Computed values

tetragonal rutile SnO<sub>2</sub>, Al interstitial defect, optimal growth conditions for doping, Al at -4.06 eV on a chemical-potential scale where the pure element is 0 | r²SCAN with HSE06 band edges (remark: a lower state may be missing; an unsure finite-size correction; not checked against measurements) | defect formation energy at the valence band maximum (q = +3): -5.36 eV | defect formation enthalpy with the Fermi energy at midgap: -1.08 eV
EtOH adsorbed on bare Si(100), with buckled dimers (p(2×2)), not dissociated, surface concentration 0.85E14 cm-2 | RPA+rSE@PBEsol//r²SCAN+rVV10 (remark: the same calculation in CCSD(T)-corrected RPA+rSE missed its lab check) | E<sub>ads</sub> (negative for stable adsorption): -1.23 eV
gaseous Co(OMe)2, name: dimethoxocobalt | ωB97M-V//ωB97X-D3(BJ) | Co 3d character of the excess-electron orbital in the relaxed anion: 51 % | Co 4s character of the excess-electron orbital in the relaxed anion: 43 % | RMS orbital radius of the additional electron in the relaxed negative ion: 1.5 Å
one Ne atom on free-standing monolayer h-BN with a divacancy, in its well within the opening | r²SCAN+rVV10 | largest shift in position of a sheet atom: 0.01 Å | total magnetic moment: 0.00 μB
m-ZrO<sub>2</sub>(-111) hydroxylated with 4.5 bridging OH nm⁻², reaction O-H* + MoO2Cl2 → O-MoO2Cl* + HCl at a full inhibitor layer of ethanol (bound by EtOH + OH* → C2H5O* + H2O; 4.5 per nm²), less one molecule per cell,, cell footprint 1.33 nm², gas pressure set to 10 Pa | transition-state theory on optB88-vdW//r²SCAN+rVV10 (remark: not checked against measurements; a higher saddle may lie on the way; an unconfirmed saddle; with estimated vibrations) | activation energy of the reaction from the adsorbed state, from the local Arrhenius slope at 400 °C: 0.34 eV | log10(k/s⁻¹) from the adsorbed state at 400 °C: 10.7 | lg of the reactive collision probability at the surface at 400 °C: 0.0
amorphous Si<sub>3</sub>N<sub>4</sub>, surface groups: 4.3 NH<sub>2</sub>/nm² + 4.3 NH/nm², reaction RuCpEt(CO)2 → RuC9H10O2* (in which the surface's Si-N bond parts; RuCpEt(CO)2 = dicarbonyl(cyclopentadienyl)(ethyl)ruthenium) at a full inhibitor layer of acetylacetone (enol) (bound by Hacac + NH2* → C5H7O2* + NH3; 3.4 per nm²), less one molecule per cell,, cell footprint 1.16 nm², gas pressure set to 10 Pa | transition-state theory on r²SCAN+rVV10 (remark: not checked against measurements; its edge-sharing tetrahedra may be unusually reactive; one patch of a glass that a learned potential made; the slab has a lower form; with estimated vibrations) | log₁₀ of the Arrhenius prefactor for the surface reaction starting from the adsorbed state, in s⁻¹, at 250 °C: 11.4 | log10(k/s⁻¹) from the adsorbed state at 250 °C: -9.3
Cr + Tl system (two neutral atoms in free space), lowest-energy electronic solution found, head-on encounter, energy as E<sub>CM</sub> | scalar-relativistic PBE0 (remark: not checked against measurements) | internuclear separation at closest approach for E = 300 eV: 0.886 Å | internuclear separation at closest approach for E = 1000 eV: 0.654 Å | internuclear separation at closest approach for E = 3000 eV: 0.4705 Å
isolated slab with 6 metal-atom layers built from bulk P42/nmc HfO<sub>2</sub> in the (001) orientation, 2 adsorbed H<sub>2</sub>O per face per 25 Å² surface unit cell, indices based on a 3.6 × 3.6 × 5.2 Å unit cell | PBEsol on r²SCAN+rVV10 geometries (remark: not checked against measurements; the film left that phase as it relaxed, and what it became depends on the search; sensitive to the arrangement of H) | absolute vacuum-level difference between the two surfaces: 0.81 eV